1. Sr2ZnSbO6 [R-3, #148]: r2SCAN shortest Sb–O bond length 1.97 Å, shortest Zn–O bond length 2.05 Å, shortest Sr–O bond length 2.57 Å
2. Cu13CrGe3S16 [P-43n]: r2SCAN net magnetization 0.013 T, Fermi-level spin polarization -7 %
3. KLi4Cu3F12 [Im-3]: r2SCAN average Bader volume of K 15.7 Å^3, average Bader volume of Li 2.9 Å^3, average Bader volume of Cu 9.4 Å^3, average Bader volume of F 12.6 Å^3
4. Ni6PtGa [P-6m2, #187]: r2SCAN volume per atom 12 Å3/atom
5. scheelite-type neodymium orthoarsenate: r2SCAN energy separation ΔE to the next valence band 0.00 eV
6. Cs2Pb2NpS6 [C2/m, #12]: r2SCAN+rVV10 volume per atom 32 Å3/atom
7. HfZrCo2Zn [Imm2, #44]: r2SCAN formation enthalpy -0.3 eV per atom
8. gallium(III) iodate [P6_3, #173]: r2SCAN energy separation ΔE to the next valence band 0.00 eV